{"compound": "Ti3SiO", "space_group": "Cmcm", "system": "(110)-oriented surface, slab thickness = 11.9 Å", "method": "r²SCAN", "E_surf [J/m^2]": 2.16}
{"compound": "Y7Pd2S2", "space_group": "Imm2", "system": "(010) surface, 14.9 Å film", "method": "r²SCAN", "E_surf [J/m^2]": 1.43}
{"compound": "HfCu2", "space_group": "P6/mmm", "system": "(10-11) surface, 20.1 Å film", "method": "HSE", "remark": "doubtful: it includes the strain energy of another functional's geometry", "E_surf [J/m^2]": 1.68}
{"compound": "Al3Ga2Mg2", "space_group": "C2/m", "system": "(100)-oriented surface, slab thickness = 4.7 Å", "method": "mBEEF", "remark": "doubtful: it includes the strain energy of another functional's geometry", "E_surf [J/m^2]": 0.83}